Simulation summary

Formula & Symmetry & Case & Method & Remark & Electron affinity [eV] \\
\hline
Li$_4$BaAs$_2$(10$\bar{1}$1) & No. 166 & 11.4 Å thick layer & r²SCAN & - & 1.73 \\
AgCuAl$_2$Se$_4$(100) & No. 121 & 8.4 Å thick layer & HISS+SOC & - & 4.68 \\
ordered PbS$_{0.4}$Se$_{0.6}$(100) & No. 71 & 8.5 Å thick layer & LDA & - & 3.73 \\
MgCdZnSe$_3$(11$\bar{2}$0) & No. 156 & 4.2 Å thick layer & TASK & - & 2.36 \\
RbAuS$_2$(100) & No. 63 & 11.4 Å thick layer & r²SCAN & - & 3.66 \\
Na$_3$Sr$_3$Sb$_2$Bi & - & (10$\bar{1}$0) thin film, thickness ≈ 14 Å, indices referred to the ordered cell & HSE06 & - & 2.14 \\
Cs$_2$CaCdI$_6$ & - & (10$\bar{1}$0) thin film, ca. 7 Å thick, outermost iodine exchanged for bromine & HSE06 & - & 2.19 \\
Pb$_2$CdSeTe$_2$(010) & No. 44 & 12.4 Å thick layer & r²SCAN & - & 3.98 \\
CsSnSb(110) & No. 12 & 8.4 Å thick layer & HSE06 & - & 3.00 \\
Pb$_2$CdSTe$_2$(11$\bar{2}$0) & No. 164 & 6.5 Å thick layer & GGA-PBEsol & - & 4.15 \\
ScCuSe$_2$ & - & (110) thin film, approximately 11 Å thick, indexed in the ordered unit cell, with Te on the outermost Se sites & GGA-PBEsol & - & 4.35 \\
Bi$_2$S$_2$Te & No. 160 & 2D sheet, 2-layer & HSE06+D3 & doubtful & 5.93 \\
LaAs$_2$(001) & No. 14 & 5.1 Å thick layer & HSE06 & - & 3.07 \\
In5P4Sb & Cm & (010) surface, 4.2 Å film & r²SCAN & - & 3.49 \\
La2WN4 & Fddd & (010) surface, 8.0 Å film & r²SCAN & - & 3.20 \\
W2S3Te & - & sheet & GGA-PBEsol & doubtful & 4.23 \\